First-principles data

[r2SCAN+rVV10] BaMnBiF (space group #129), (103) surface, Ba termination above MnBiF, from the bulk band edges: valence band maximum below the vacuum level = 3.45 eV
[HSE06] Cs2GeSe3 (space group C2/m), (11-1) surface, ending in Cs over Se, from the bulk band edges: valence band maximum below the vacuum level = 4.80 eV
[HSE06] Ca5Se4S (space group #71), (001) surface, a half layer of CaSe termination above CaS, from the bulk band edges: valence band maximum below the vacuum level = 5.29 eV
[HSE06] NaDySe2 (space group #166), (10-11) surface, a half layer of Na termination above Se, from the bulk band edges (remark: 4f levels left out): valence band maximum below the vacuum level = 5.46 eV
[r2SCAN] KNH2SO3 (space group Pbcm), (100) surface, ending in K over N, from the bulk band edges: valence band maximum below the vacuum level = 6.14 eV
[r2SCAN+U] MgFeAlO4 (space group #91), (100) surface, a half layer of Fe termination above 2 O, from the bulk band edges: valence band maximum below the vacuum level = 5.97 eV
[r2SCAN] CaP4 (space group P21/c), (001) surface, ending in half a plane of P over Ca, from the bulk band edges: valence band maximum below the vacuum level = 3.61 eV
[r2SCAN] BaPtTeO6 (space group P312), (11-22) surface, ending in O over 2 O, from the bulk band edges: valence band maximum below the vacuum level = 6.22 eV
[HSE06] Hf7ZrO16 (space group #119), (112) surface, a half layer of O termination above a half layer of Hf, a half layer of O and 4 O, from the bulk band edges: valence band maximum below the vacuum level = 7.44 eV
[HSE06] Bi12GeO20 (space group #197), (110) surface, a half layer of Bi termination above 3 O, from the bulk band edges: valence band maximum below the vacuum level = 6.18 eV
[r2SCAN+rVV10] BaO (space group P63/mmc), (11-20) surface, ending in BaO over BaO, from the bulk band edges: valence band maximum below the vacuum level = 2.85 eV [observed: BaO (Fm-3m): ionisation energy = 5 eV (photoemission threshold)]
[HSE06] C2H10Ga2Ge4N2O12 (space group #2), (1-20) surface, 2 O termination above 2 H, from the bulk band edges: valence band maximum below the vacuum level = 8.49 eV
[r2SCAN] MgTeO4 (space group #13), (010) surface, 2 O termination above Mg, from the bulk band edges: valence band maximum below the vacuum level = 7.63 eV
[r2SCAN] alpha-dizirconium oxide phosphate (space group #12), (20-1) surface, O termination above O and P, from the bulk band edges: valence band maximum below the vacuum level = 8.18 eV
[HSE06] V4OF11 (space group #1), (010) surface, 2 F termination above V2F2, from the bulk band edges: valence band maximum below the vacuum level = 8.36 eV
[r2SCAN+rVV10] BaYAgSe2S (space group #63), (011) surface, Ag termination above Se, from the bulk band edges: valence band maximum below the vacuum level = 5.40 eV
[HSE06] Cu2SiO3 (space group #44), (100) surface, Cu2SiO3 termination above Cu2SiO3, from the bulk band edges: valence band maximum below the vacuum level = 6.98 eV
[r2SCAN] KVO2(SO4)·3H2O (space group #4), (100) surface, O termination above H, 2 O and S, from the bulk band edges: valence band maximum below the vacuum level = 7.94 eV
[r2SCAN+U] Sr2MnMoO6 (space group #87), (001) surface, a half layer of Sr termination above O, from the bulk band edges: valence band maximum below the vacuum level = 2.66 eV
[HSE06] Ba2LaSbO6 (space group R-3), (10-11) surface, ending in half a plane of La over O, from the bulk band edges: valence band maximum below the vacuum level = 3.86 eV
[r2SCAN] Ba3CaRuO6 (space group #167), (01-12) surface, a half layer of BaCa termination above O, from the bulk band edges: valence band maximum below the vacuum level = 2.34 eV
[r2SCAN+U] Sr2InWO6 (space group #14), (011) surface, a half layer of In termination above O, from the bulk band edges: valence band maximum below the vacuum level = 3.58 eV
[r2SCAN+rVV10] Ag2CdSnTe4 (space group #121), (001) surface, a half layer of Ag termination above 2 Te, from the bulk band edges: valence band maximum below the vacuum level = 4.87 eV
[r2SCAN+rVV10] Bi2In4S9 (space group #11), (101) surface, Bi termination above S, from the bulk band edges: valence band maximum below the vacuum level = 5.40 eV
[r2SCAN] Zr2Ni2GaBi (space group #122), (101) surface, Ni termination above ZrBi, Ni and ZrGa, from the bulk band edges: valence band maximum below the vacuum level = 4.29 eV
[HSE06] Ca2Nb2O7 (space group P21), (100) surface, ending in half a plane of O over Nb, from the bulk band edges: valence band maximum below the vacuum level = 7.46 eV
[HSE06] MgNi2O4 (space group #88), (101) surface, 2 O termination above 3 Ni, from the bulk band edges: valence band maximum below the vacuum level = 7.55 eV
[HSE06] Zr2Ru3Sb2 (space group #160), (10-11) surface, a half layer of Sb termination above Ru, Zr, Ru, Sb and Ru, from the bulk band edges: valence band maximum below the vacuum level = 4.07 eV
[HSE06] β-moly disilicide (space group #180), (10-10) surface, a half layer of Mo termination above 2 Si, from the bulk band edges: valence band maximum below the vacuum level = 3.78 eV
[HSE06] TbCuS2 (space group P21/c), (010) surface, ending in Tb over S, from the bulk band edges (remark: 4f levels left out): valence band maximum below the vacuum level = 4.06 eV
[HSE06] LiSr2Al(CN2)4 (space group #15), (11-1) surface, LiAl termination above 3 N, from the bulk band edges: valence band maximum below the vacuum level = 7.14 eV
[r2SCAN] LaY3O6 (space group #5), (001) surface, YO3 termination above 2 Y, from the bulk band edges: valence band maximum below the vacuum level = 5.04 eV